Compound  Case  Functional  Remark  Shortest bond from adsorbate Br to surface W [Å]  Largest change in Br-H bond length on adsorption [Å]
HBr on clean W(110)  molecular adsorbate, areal density 0.88 nm⁻²  r²SCAN+rVV10  at best metastable, as a reacted form is lower in r2SCAN+rVV10  2.74  0.064